Compound  Symmetry  System  Method  Remark  Result
EtSH adsorbed on bare CoSi2(111), ending in a Si-Co-Si trilayer  -  molecularly adsorbed at 0.91 per nm²  r2SCAN+rVV10  not checked against measurements  adsorption energy E_ads (negative = exothermic) -1.19 eV
B incorporated on the Si sublattice where Si-terminated CoSi2(111) meets Ru(0001) in a coincidence lattice  -  one solute atom per 0.86 nm², with Ru strained 2% and 2% to fit a 7:13 surface-cell match at 5.2° rotation  RPBE  the same calculation in r2SCAN missed its lab check; an idealized interface, with no sites tried inside the Ru; the conductor would break within itself first  Rice-Wang ΔW_sep per solute, solute retained on the cleaved CoSi2 surface (< 0 embrittling) 0.21 eV
reaction of adsorbed TiF4 with adsorbed AlH2 to give adsorbed AlH2F and adsorbed TiF3 on Al-terminated γ-TiAl(110)  -  -  harmonic transition-state theory on RPBE//rev-vdW-DF2  a bond is so stretched that an adsorbate may be little more than its pieces; may include the slab's own magnetism  lg(k_rev/s⁻¹) at 300 °C, site-normalised, unit coverages 9.9
initially bare monoclinic ZrO2(-111), after adsorbing 10.5 HF per nm²  -  1.33 nm² cell  r2SCAN+rVV10  a rebuilt layer, which a real surface needn't reach; from a provisional projection  average ICOHP of the H-O bonds for added H coordinated to 1 O -9.23 eV; mean ICOBI per H–O bond, added H with 1 O neighbors 0.74
hydroxylated m-HfO2(-111) with terminal and bridging OH coverages of 2.3 and 2.3 nm⁻²  -  surface Hf atom (bonded to 6 O, and to O of the adsorbate; 1.8 Å below the adsorbate-free surface's top heavy atom) beside intact adsorbed acetic acid, coverage = 0.76/nm2  r2SCAN ΔSCF on r2SCAN+rVV10 geometries  its lab check passed, but had no case like this; at best metastable, as a reacted form is lower; less sure for a transition metal in a compound  Hf 4f7/2 binding energy shift relative to the substrate peak 0.20 eV; initial-state part of BE(Hf 4f7/2) − BE(substrate Hf 4f7/2) 0.12 eV; ΔBE_final(Hf 4f7/2) vs. substrate peak 0.08 eV
gaseous MoCpH(CO)  -  name: carbonyl(cyclopentadienyl)hydridomolybdenum  binary-encounter-Bethe (BEB) theory on Hartree-Fock orbitals with an ωB97M-V threshold  not checked against measurements; Hartree-Fock's electronic state may differ from DFT's  total electron ionization cross section at 50 eV 18.9 Å²; total electron ionization cross section at 70 eV 19.9 Å²; total electron ionization cross section at 100 eV 19.4 Å²; total electron ionization cross section at 200 eV 15.5 Å²; total electron ionization cross section at 500 eV 9.13 Å²; total electron ionization cross section at 1000 eV 5.55 Å²
BuSH adsorbed on bare RuO2(110)  -  molecularly adsorbed at 0.85 per nm²  rev-vdW-DF2  at best metastable, as a reacted form is lower in r2SCAN+rVV10  shortest interfacial S-Ru bond, adsorbate S to substrate Ru 2.43 Å
TiSi2  Cmcm  randomly placed Ti vacancies, 3.0 per 100 lattice sites, or 9% of the Ti sites  r2SCAN on PBEsol geometries  -  density of states at the Fermi level 0.25 states/(eV atom)
bare (0001) face of cobalt  -  reaction Ru(tmm)(CO)3 → Ru(tmm)(CO)2* + CO* (Ru(tmm)(CO)3 = tricarbonyl(trimethylenemethane)ruthenium) at a full inhibitor layer of acetylacetone (enol) (bound by Hacac → C5H7O2* + ½ H2; 2.7 per nm²), less one molecule per cell,, surface cell area 1.47 nm²  rev-vdW-DF2//r2SCAN+rVV10  not checked against measurements; a higher saddle may lie on the way; from a constrained structure, not a true saddle  TS energy relative to separated reactants -1.53 eV; activation barrier relative to the adsorbed state 0.56 eV; ΔETS, inhibited minus uninhibited surface, each at its best site 0.88 eV
α-cristobalite SiO2(101) with single silanols (one OH per surface Si) at 4.9 per nm²  -  reaction O-H* + Cu(acac)2 → O-Cu(acac)* + Hacac (first ligand exchange), 1.63 nm² supercell  r2SCAN+rVV10  -  product-state bond length of the newly formed Cu–O bond 1.79 Å
gaseous InMe2(NEt2)  -  name: (diethylamido)dimethylindium  ωB97M-V//ωB97X-D3(BJ)  -  root-mean-square radius of the excess electron's orbital at the optimized anion geometry 2.4 Å
inward diffusion of H at the Si-terminated IrSi(011) surface  -  axes b < a < c, the most weakly bound atom of an adsorbed layer of 10.2 H atoms/nm² (8 per cell), with the others left on the surface, from its most stable site on the surface to that up to 2.15 Å deep, no tunneling  r2SCAN+rVV10 + harmonic transition-state theory on rescaled rev-vdW-DF2 geometries and vibrations  not checked against measurements  log₁₀ k (T = 200 °C, k in s⁻¹) -3.5; log₁₀ k (T = 300 °C, k in s⁻¹) -0.6; log₁₀ k (T = 400 °C, k in s⁻¹) 1.4